DFT results

Within B3LYP-D4/C-PCM, the first transition state in the aqueous cleavage of the Si-O bond of SiF3-OSO2OH (a cluster model of SiO2 in sulfuric acid) by HF (3 further explicit waters, etchant at 1 mol/L, associative path; at this point: Si-F forms and 2 H transfers) is found to have an interatomic distance r(Si-O) for the bond to the departing group of 1.629 Å, an imaginary frequency magnitude of 200 cm⁻¹, an interatomic distance r(Si-F) for the developing bond of 2.284 Å and a ∠(incoming group···central atom–leaving group) of 81 °.
the second transition state in the aqueous cleavage of the Si-O bond of SiH2(OSiH3)-OSiH3 (a cluster model of hydrogen silsesquioxane) by water (3 further explicit waters, in pure water, associative path; at this point: H transfer) was studied in B3LYP-D4/C-PCM, where its interatomic distance r(Si-O) for the bond to the departing group equals 1.774 Å and its imaginary frequency magnitude equals 448 cm⁻¹.
the first intermediate in the aqueous cleavage of the Si-O bond of Si(OH)2F-OSi(OH)3 (a cluster model of SiO2) by H2SO4 (3 further explicit waters, etchant at 1 mol/L, its parts already together, associative path; at this point: adduct) was studied in B3LYP-D4/C-PCM, where its interatomic distance r(Si-O) for the bond to the departing group equals 1.654 Å.
the second transition state in the aqueous cleavage of the Si-O bond of Si(OH)2F-OSi(OH)3 (a cluster model of SiO2) by OH⁻ with N(CH3)4⁺ (3 further explicit waters, etchant at 1 mol/L, its parts already together, associative path; at this point: Si-O breaks) was studied in B3LYP-D4/C-PCM, where its interatomic distance r(Si-O) for the bond to the departing group equals 2.390 Å and its imaginary frequency magnitude equals 91 cm⁻¹.
the intermediate in the aqueous cleavage of the Si-O bond of Si(CH3)(OH)2-OSiH3 (a cluster model of a low-k organosilicate) by HF2⁻ with NH4⁺ (3 further explicit waters, etchant at 1 mol/L, its parts already together, associative path; at this point: adduct) was studied in B3LYP-D4/C-PCM, where its interatomic distance r(Si-O) for the bond to the departing group equals 1.822 Å, its internuclear separation R(Si–F) of the new bond equals 1.736 Å and its angle θ between the newly formed bond and the bond to the leaving group (LG) equals 171 °.
the first transition state in the aqueous cleavage of the Si-O bond of Si(OH)3-OB(OH)2 (a cluster model of borosilicate glass) by water (3 further explicit waters, in pure water, associative path; at this point: Si-O forms) was studied in B3LYP-D4/C-PCM, where its interatomic distance r(Si-O) for the bond to the departing group equals 1.692 Å, its imaginary frequency magnitude equals 136 cm⁻¹, its interatomic distance r(Si-O) for the developing bond equals 2.247 Å and its ∠(incoming group···central atom–leaving group) equals 177 °.
the gas-phase reaction Si(CH3)3(N(CH3)2) + Si(OH)(OSiH3)3 → Si(CH3)3(OSi(OSiH3)3) + HN(CH3)2 (second reactant: a molecular model of a lone silanol; surface modeled: silica) was studied in ωB97X-D3(BJ), where its length of the newly formed Si–O bond in the first product equals 1.66 Å, its Mayer bond order of the new Si-O bond in the first product equals 1.03, its Si Hirshfeld charge (reaction site, first product) equals 0.46 e, its r_H–N (new bond in product 2) equals 1.01 Å and its Mayer bond order of the new H-N bond in the second product equals 0.98.
the transition state of the gas-phase reaction CH3CH2OH + cyclo[OSiH2OSiH2OSiH2OSiH2] → CH3CH2OSiH2OSiH2OSiH2OSiH2OH (singlet path; second reactant: a molecular model of a siloxane ring of four Si; surface modeled: silica) was studied in ωB97X-D3(BJ), where its Si···O separation in the nascent bond equals 1.80 Å and its forming-bond Si-O Mayer BO equals 0.76.
Within B3LYP-D4/C-PCM, the first transition state in the aqueous cleavage of the Si-O bond of Si(OH)2F-OSi(OH)3 (a cluster model of SiO2) by acetic acid (3 further explicit waters, etchant at 1 mol/L, associative path; at this point: Si-O forms) is found to have an interatomic distance r(Si-O) for the bond to the departing group of 1.620 Å, an imaginary frequency magnitude of 130 cm⁻¹, an interatomic distance r(Si-O) for the developing bond of 2.278 Å and a ∠(incoming group···central atom–leaving group) of 81 °.
Within B3LYP-D4/C-PCM, the third transition state in the aqueous cleavage of the Si-O bond of Si(NH2)3-OSiH3 (a cluster model of silicon oxynitride) by HF2⁻ (3 further explicit waters, etchant at 1 mol/L, associative path; at this point: Si-O breaks and H transfer) is found to have an interatomic distance r(Si-O) for the bond to the departing group of 2.302 Å and an imaginary frequency magnitude of 115 cm⁻¹.
Within B3LYP-D4/C-PCM, aqueous-phase Si(OH)₃-OCH₃ (reactant, before attack at the bond written as a dash) is found to have an interatomic distance r(Si-O) for the bond to the departing group of 1.628 Å.
Within B3LYP-D4/C-PCM, the first transition state in the aqueous cleavage of the Si-O bond of Si(OH)2F-OSiH3 (a cluster model of SiO2) by water (helped by F⁻) (3 further explicit waters, etchant at 1 mol/L, associative path; at this point: Si-O forms) is found to have an interatomic distance r(Si-O) for the bond to the departing group of 1.639 Å, an imaginary frequency magnitude of 130 cm⁻¹, an interatomic distance r(Si-O) for the developing bond of 2.232 Å and a ∠(incoming group···central atom–leaving group) of 81 °.
the first-order saddle point on the gas-phase potential energy surface for Si(OCH₃)₃(CH₂CH₂CH₃) + SiH(OSiH₃)₃ → Si(OCH₃)₂(CH₂CH₂CH₃)(Si(OSiH₃)₃) + CH₃OH (singlet path; second reactant: a molecular model of a hydride; surface modeled: silica) was studied in ωB97X-D3(BJ), where its r(Si–O) for the bond being broken equals 1.84 Å, its bond order (Mayer) of the Si–O bond undergoing cleavage equals 0.65, its r(H–Si) for the bond being broken equals 2.03 Å, its bond order (Mayer) of the H–Si bond undergoing cleavage equals 0.28, its d(Si–Si) of the forming bond equals 2.69 Å and its Mayer bond order for the newly forming silicon–silicon bond equals 0.64.
the first intermediate in the aqueous cleavage of the Si-O bond of Si(OH)2F-OSi(OH)3 (a cluster model of SiO2) by HF with H3PO4 (3 further explicit waters, etchant at 1 mol/L, its parts already together, associative path; at this point: adduct) was studied in B3LYP-D4/C-PCM, where its interatomic distance r(Si-O) for the bond to the departing group equals 1.659 Å.
Within B3LYP-D4/C-PCM, the intermediate in the aqueous cleavage of the Si-O bond of Si(OH)-O at a corner of the prism Si6O9, on the edge between its two triangles, whose other corners bear H (a cluster model of SiO2) by F⁻ (3 further explicit waters, etchant at 1 mol/L, associative path; at this point: adduct) is found to have an interatomic distance r(Si-O) for the bond to the departing group of 1.679 Å, an internuclear separation R(Si–F) of the new bond of 1.736 Å and an angle θ between the newly formed bond and the bond to the leaving group (LG) of 89 °.
Within B3LYP-D4/C-PCM, the first transition state in the aqueous cleavage of the Si-O bond of Si(CH3)3-OSi(OH)3 (a cluster model of a silylated oxide or low-k film) by water (helped by ethylenediamine) (3 further explicit waters, etchant at 1 mol/L, associative path; at this point: Si-O forms) is found to have an interatomic distance r(Si-O) for the bond to the departing group of 1.758 Å, an imaginary frequency magnitude of 117 cm⁻¹, an interatomic distance r(Si-O) for the developing bond of 2.522 Å and a ∠(incoming group···central atom–leaving group) of 172 °.
the first transition state in the aqueous cleavage of the Si-O bond of SiF3-OPO(OH)2 (a cluster model of phosphosilicate glass) by water (helped by H3PO4) (3 further explicit waters, etchant at 1 mol/L, associative path; at this point: Si-O forms) was studied in B3LYP-D4/C-PCM, where its interatomic distance r(Si-O) for the bond to the departing group equals 1.615 Å, its imaginary frequency magnitude equals 115 cm⁻¹, its interatomic distance r(Si-O) for the developing bond equals 2.347 Å and its ∠(incoming group···central atom–leaving group) equals 82 °.
the second intermediate in the aqueous cleavage of the Si-O bond of SiF3-OSi(NH2)3 (a cluster model of silicon oxynitride) by F⁻ (3 further explicit waters, etchant at 1 mol/L, associative path; at this point: adduct) was studied in B3LYP-D4/C-PCM, where its interatomic distance r(Si-O) for the bond to the departing group equals 1.728 Å.
the third intermediate in the aqueous cleavage of the Si-O bond of SiF3-OSi(OH)3 (a cluster model of SiO2) by water (3 further explicit waters, in pure water, associative path; at this point: adduct) was studied in B3LYP-D4/C-PCM, where its interatomic distance r(Si-O) for the bond to the departing group equals 1.940 Å.
Within B3LYP-D4/C-PCM, the second transition state in the aqueous cleavage of the Si-O bond of Si(OSiH3)2(CH3)-OSiH3 (a cluster model of a low-k organosilicate) by OH⁻ (3 further explicit waters, etchant at 1 mol/L, associative path; at this point: Si-O breaks) is found to have an interatomic distance r(Si-O) for the bond to the departing group of 2.318 Å and an imaginary frequency magnitude of 128 cm⁻¹.
Within B3LYP-D4/C-PCM, the second transition state in the aqueous cleavage of the Si-O bond of Si(OH)3-OAs(OH)2 (a cluster model of arsenic-doped oxide) by H3PO4 (3 further explicit waters, etchant at 1 mol/L, associative path; at this point: H transfer) is found to have an interatomic distance r(Si-O) for the bond to the departing group of 1.713 Å and an imaginary frequency magnitude of 772 cm⁻¹.
the second intermediate in the aqueous cleavage of the Si-O bond of Si(OSi(OH)3)(OH)2-OSi(OH)3 (a cluster model of SiO2) by HF (3 further explicit waters, etchant at 1 mol/L, associative path; at this point: adduct) was studied in B3LYP-D4/C-PCM, where its interatomic distance r(Si-O) for the bond to the departing group equals 1.962 Å, its internuclear separation R(Si–F) of the new bond equals 1.685 Å and its angle θ between the newly formed bond and the bond to the leaving group (LG) equals 175 °.
the first transition state in the aqueous cleavage of the Si-O bond of Si(OH)3-OSi(OH)3 (a cluster model of SiO2) by H2O2 (keeping its O-O bond) (3 further explicit waters, etchant at 1 mol/L, associative path; at this point: Si-O forms and H transfer) was studied in B3LYP-D4/C-PCM, where its interatomic distance r(Si-O) for the bond to the departing group equals 1.653 Å, its imaginary frequency magnitude equals 460 cm⁻¹, its interatomic distance r(Si-O) for the developing bond equals 2.061 Å and its ∠(incoming group···central atom–leaving group) equals 89 °.
the third transition state in the aqueous cleavage of the Si-O bond of Si-OH at a corner of the cage Si4O6, whose other corners bear H (a cluster model of SiO2) by HF2⁻ (3 further explicit waters, etchant at 1 mol/L, associative path; at this point: Si-O breaks and H transfer) was studied in B3LYP-D4/C-PCM, where its interatomic distance r(Si-O) for the bond to the departing group equals 2.770 Å and its imaginary frequency magnitude equals 96 cm⁻¹.